Formula & Case & Method & Remark & C_Q(¹⁷O) [MHz] \\
\hline
amorphous In-Ga-Zn-O (In:Ga:Zn = 1:2:1) & O atom (bonded to 1 In and 2 Ga; 3.13 Å from the defect) at interstitial H (charge -1; as H on metal; nearest metals Ga at 1.6 Å, Zn at 2.1 Å, Ga at 2.7 Å, Ga at 3.1 Å and Ga at 3.2 Å) & HSE06 on r2SCAN geometries & such values missed their lab check; a learned potential made the glass; usually not the lowest form at this charge; includes a lasting rearrangement of the glass & 4.99 \\